First-principles data

## Si5C [P2/m], neutral C vacancy, 48-atom cell, Si-rich
DFT (r2SCAN) results
E_form: 2.75 eV

## Al3P2As [Pm], neutral Li interstitial, 48-atom cell, from the pure elements
hybrid DFT (HSE06) results
remark: doubtful: it includes the strain energy of another functional's geometry
E_form: 0.50 eV

## beryllium mercury telluride (BeHg6Te7) [R3], neutral interstitial Cu, 28-atom cell, from the pure elements
PET-OMat-S (machine-learned potential) results
E_form: 0.81 eV

## In3AlN4 [Pmn21], neutral N vacancy (site 1 of 4), 32-atom cell, from the pure elements
DFT (r2SCAN) results
E_form: 1.80 eV

## PdCu2 intermetallic [I4/mmm], neutral interstitial H, 27-atom cell, Pd-rich
r2SCAN+SOC results
E_form: 0.22 eV

## SrMg5 [P4/mmm], neutral Mg vacancy (site 2 of 3), 54-atom cell, Mg-rich
BLYP results
remark: doubtful: it includes the strain energy of another functional's geometry
E_form: 0.27 eV

## CuHgF5 [P-1], neutral Hg vacancy, 28-atom cell, from the pure elements
DFT (r2SCAN) results
remark: doubtful: it includes the strain energy of another functional's geometry
E_form: 5.63 eV

## barium strontium magnesium silicide (BaSrMg2Si2) [P4mm], neutral vacancy on the Ba sublattice, 24-atom cell, from the pure elements
DFT (LDA) results
remark: doubtful: it includes the strain energy of another functional's geometry
E_form: 3.17 eV